formula, case, theory, remark, result
amorphous Si3N4 with 4.3 NH2 and 4.3 NH per nm², "bis(ethylcyclopentadienyl)ruthenium adsorbed on a full inhibitor layer of hexafluoroacetylacetone (enol) (bound by Hhfac + NH2* → C5HO2F6* + NH3; 1.7 per nm²), 1.16 nm² cell", transition-state theory on optB88-vdW//r²SCAN+rVV10, not checked against measurements; one patch of a glass that a learned potential made; the slab has a lower form; with estimated vibrations, Arrhenius activation energy for molecular desorption (250 °C) 0.79 eV; log10 of the rate constant for non-dissociative desorption in s⁻¹ at 150 °C 8.8; log10 of the rate constant for non-dissociative desorption in s⁻¹ at 250 °C 10.6; log10 of the rate constant for non-dissociative desorption in s⁻¹ at 350 °C 11.8
clean W(110) surface, "tricarbonyl(trimethylenemethane)ruthenium adsorbed on a full inhibitor layer of butanethiol (bound by BuSH → C4H9* + S* + ½ H2; 2.7 per nm²), less one molecule per cell,, 1.48 nm² surface unit cell", transition-state theory on r²SCAN+rVV10, "not checked against measurements; the inhibitors move aside, over an unknown barrier; with estimated vibrations", Arrhenius activation energy for molecular desorption (250 °C) 4.19 eV; log10 of the attempt frequency for molecular desorption in s⁻¹ at 250 °C 20.2; log10 of the rate constant for non-dissociative desorption in s⁻¹ at 150 °C -29.7; log10 of the rate constant for non-dissociative desorption in s⁻¹ at 250 °C -20.2; log10 of the rate constant for non-dissociative desorption in s⁻¹ at 350 °C -13.7
clean Ru(0001) surface, "HfCl4 adsorbed on a full inhibitor layer of butanal (bound by butanal → C4H7O* + ½ H2; 3.8 per nm²), less one molecule per cell,, 1.57 nm² surface unit cell", transition-state theory on r²SCAN+rVV10, "not checked against measurements; the inhibitors move aside, over an unknown barrier; with estimated vibrations", Arrhenius activation energy for molecular desorption (250 °C) 2.52 eV; log10 of the attempt frequency for molecular desorption in s⁻¹ at 250 °C 17.6; log10 of the rate constant for non-dissociative desorption in s⁻¹ at 150 °C -12.4; log10 of the rate constant for non-dissociative desorption in s⁻¹ at 250 °C -6.7; log10 of the rate constant for non-dissociative desorption in s⁻¹ at 350 °C -2.8
amorphous SiO2 with 4.1 OH per nm², "bis(ethylcyclopentadienyl)ruthenium adsorbed on a full inhibitor layer of trimethoxy(propyl)silane (bound by Si(nPr)(OMe)3 + H* → SiC5H13O2* + CH4O; 2.8 per nm²), less one molecule per cell,, 1.45 nm² cell", transition-state theory on HSE06-D3(BJ)//r²SCAN+rVV10, not checked against measurements; one patch of a glass that a learned potential made; the slab has a lower form; with estimated vibrations, Arrhenius activation energy for molecular desorption (250 °C) 0.73 eV; log10 of the rate constant for non-dissociative desorption in s⁻¹ at 150 °C 9.5; log10 of the rate constant for non-dissociative desorption in s⁻¹ at 250 °C 11.2; log10 of the rate constant for non-dissociative desorption in s⁻¹ at 350 °C 12.3
bare (100) face of TiN, "bis(ethylbenzene)molybdenum adsorbed on a full inhibitor layer of 3-hexyne (bound by hexyne → C6H9* + ½ H2; 2.8 per nm²), less one molecule per cell,, 1.78 nm² surface unit cell", transition-state theory on rev-vdW-DF2//r²SCAN+rVV10, not checked against measurements; a structure isn't fully relaxed; with estimated vibrations, Arrhenius activation energy for molecular desorption (250 °C) 0.74 eV; log10 of the rate constant for non-dissociative desorption in s⁻¹ at 150 °C 9.7; log10 of the rate constant for non-dissociative desorption in s⁻¹ at 250 °C 11.4; log10 of the rate constant for non-dissociative desorption in s⁻¹ at 350 °C 12.5
amorphous Al2O3 with 7.2 OH per nm², "bis(ethylcyclopentadienyl)ruthenium adsorbed on a full inhibitor layer of acetic acid (bound by AcOH + OH* → C2H3O2* + H2O; 5.4 per nm²), 1.11 nm² cell", transition-state theory on HSE06-D3(BJ)//r²SCAN+rVV10, not checked against measurements; crowded by its periodic images; one patch of a glass that a learned potential made; the reference layer relaxed to a lower form; the slab has a lower form; with estimated vibrations, Arrhenius activation energy for molecular desorption (250 °C) 0.74 eV; log10 of the rate constant for non-dissociative desorption in s⁻¹ at 150 °C 9.4; log10 of the rate constant for non-dissociative desorption in s⁻¹ at 250 °C 11.1; log10 of the rate constant for non-dissociative desorption in s⁻¹ at 350 °C 12.2
a-HfO₂ (6.7 OH/nm²), "MoCl5 adsorbed on a full inhibitor layer of (dimethylamino)trimethylsilane (bound by SiMe3(NMe2) + H* → SiC3H9* + C2H7N; 2.5 per nm²), less one molecule per cell,, 1.19 nm² surface unit cell", transition-state theory on HSE06-D3(BJ)//r²SCAN+rVV10, not checked against measurements; one patch of a glass that a learned potential made; with estimated vibrations, Arrhenius activation energy for molecular desorption (400 °C) 2.55 eV; log10 of the rate constant for non-dissociative desorption in s⁻¹ at 250 °C -5.5; log10 of the rate constant for non-dissociative desorption in s⁻¹ at 400 °C 0.0; log10 of the rate constant for non-dissociative desorption in s⁻¹ at 550 °C 3.4
clean Cu(111) surface, "pyrrole adsorbed, 0.88 nm² surface unit cell", transition-state theory on rev-vdW-DF2//r²SCAN+rVV10, this method missed its lab check on desorption, Arrhenius activation energy for molecular desorption (250 °C) 0.54 eV; log10 of the rate constant for non-dissociative desorption in s⁻¹ at 150 °C 9.5; log10 of the rate constant for non-dissociative desorption in s⁻¹ at 250 °C 10.7; log10 of the rate constant for non-dissociative desorption in s⁻¹ at 350 °C 11.5; log10 of the rate constant for non-dissociative desorption in s⁻¹ at 450 °C 12.1
bare Mo(110), "Mo(CO)6 adsorbed on a full inhibitor layer of hexafluoroacetylacetone (enol) (bound by Hhfac → C5HO2F6* + ½ H2; 2.6 per nm²), 1.54 nm² cell", transition-state theory on r²SCAN+rVV10, not checked against measurements; with estimated vibrations, Arrhenius activation energy for molecular desorption (250 °C) 0.37 eV; log10 of the attempt frequency for molecular desorption in s⁻¹ at 250 °C 16.4; log10 of the rate constant for non-dissociative desorption in s⁻¹ at 150 °C 11.9; log10 of the rate constant for non-dissociative desorption in s⁻¹ at 250 °C 12.8
"amorphous Si₂N₂O (1.7 NH₂/nm², 3.4 OH/nm², 3.4 NH/nm²)", "SiH3Cl adsorbed, 1.18 nm² surface unit cell", transition-state theory on HSE06-D3(BJ)//r²SCAN+rVV10, not checked against measurements; one patch of a glass that a learned potential made; the slab has a lower form, Arrhenius activation energy for molecular desorption (250 °C) 0.40 eV; log10 of the rate constant for non-dissociative desorption in s⁻¹ at 150 °C 11.0; log10 of the rate constant for non-dissociative desorption in s⁻¹ at 250 °C 11.9; log10 of the rate constant for non-dissociative desorption in s⁻¹ at 350 °C 12.5; log10 of the rate constant for non-dissociative desorption in s⁻¹ at 450 °C 12.9
"Cu native-oxide surrogate, Cu₂O(100) with 5.6 bridging OH per square nanometer", "methoxo(methyl)bis(methylcyclopentadienyl)hafnium adsorbed, 1.43 nm² surface unit cell", transition-state theory on r²SCAN+rVV10, not checked against measurements, Arrhenius activation energy for molecular desorption (250 °C) 1.13 eV; log10 of the attempt frequency for molecular desorption in s⁻¹ at 250 °C 19.6; log10 of the rate constant for non-dissociative desorption in s⁻¹ at 150 °C 6.2; log10 of the rate constant for non-dissociative desorption in s⁻¹ at 250 °C 8.7; log10 of the rate constant for non-dissociative desorption in s⁻¹ at 350 °C 10.5; log10 of the rate constant for non-dissociative desorption in s⁻¹ at 450 °C 11.7